Computed values

## bare RuAl(110), ordered monolayer of the amine C6H7N (R-NH2 → RNH2*, R = phenyl)
BEEF-vdW on rev-vdW-DF2 geometries results
remark: this kind of calculation missed its lab check; r2SCAN+rVV10's magnetism here may be an artefact; at one density or more, a ring has leant over, and binds through its carbons
packing density with the lowest energy per molecule (out of 3.19 and 3.99): 3.19 molecules/nm²